DFT results

Task: estimate the r²SCAN+rVV10 result for a neutral Ni vacancy (next to 3 Ge) in La2Ni2GeSi [P-6m2] (24-atom cell).
Answer: average DOS within approximately ±0.4 eV of the Fermi level 0.832 states/eV per atom

Q: What does HSE06 give for Mg₂Rh₅AlB₂ [P4/mbm, no. 127]?
A: The average DOS within approximately ±0.4 eV of the Fermi level is 0.206 states/eV per atom, the Hill shear modulus is 109.5 GPa, the Young's modulus (Voigt–Reuss–Hill average) is 278.2 GPa, the C11 is 339.5 GPa, the C12 is 136.9 GPa and the C13 is 108.7 GPa.

Q: What does vdW-DF2 give for MoVS₂Se₂ [P6̄m2, no. 187]?
A: The average DOS within approximately ±0.4 eV of the Fermi level is 0.316 states/eV per atom, the spin polarisation near the Fermi level is -36.88 % and the largest atomic spin magnetic moment is 0.909 Bohr magnetons.

Task: estimate the HISS+SOC result for GaAl3N2As2 [Pm].
Answer: average DOS within approximately ±0.4 eV of the Fermi level 0.003 states/eV per atom

Q: What does HSE06 give for C substituting for N (site 5 of 8) in Cr2TiNbN4 [P1] (1 in 16)?
A: The average DOS within approximately ±0.4 eV of the Fermi level is 0.162 states/eV per atom, the spin polarisation near the Fermi level is -1.98 %, the net spin magnetic moment per cell is 0.115 Bohr magnetons and the largest atomic spin magnetic moment is 2.480 Bohr magnetons.

Task: estimate the HISS result for In substituting for Mg in MgMoPt6 [P4/mmm] (1 in 4).
Answer: average DOS within approximately ±0.4 eV of the Fermi level 0.426 states/eV per atom

Q: What does r²SCAN give for Sn₆Te₃Se₂ [C2/m, no. 12]?
A: The average DOS within approximately ±0.4 eV of the Fermi level is 0.354 states/eV per atom.

Q: What does r²SCAN+D3(BJ) give for HfSeTe [P3m1]?
A: The average DOS within approximately ±0.4 eV of the Fermi level is 0.160 states/eV per atom.

Task: estimate the TASK result for IrGa4Al [I4/mcm].
Answer: average DOS within approximately ±0.4 eV of the Fermi level 0.324 states/eV per atom

Task: estimate the r²SCAN result for germanium substituting for silicon in Ni₇Si [Fm3̄m, no. 225] (1 in every 4 substituted).
Answer: average DOS within approximately ±0.4 eV of the Fermi level 0.916 states/eV per atom, net spin magnetic moment per cell 14.5 Bohr magnetons and largest atomic spin magnetic moment 0.837 Bohr magnetons

Task: estimate the EV93 result for a neutral iridium vacancy (site 2 of 3) in W₄Ir₅Zn [P4/mmm, no. 123] (periodic cell with 40 atoms).
Answer: average DOS within approximately ±0.4 eV of the Fermi level 0.507 states/eV per atom

Q: What does r²SCAN give for SrNiZnGe₂ [F222, no. 22]?
A: The average DOS within approximately ±0.4 eV of the Fermi level is 0.439 states/eV per atom, the Hill shear modulus is 44.13 GPa, the Young's modulus (Voigt–Reuss–Hill average) is 111.6 GPa, the isotropic Poisson ratio (VRH) is 0.265, the polycrystalline longitudinal elastic wave velocity vl is 4.645 km s⁻¹ and the transverse wave speed cT in a polycrystalline solid is 2.627 km s⁻¹.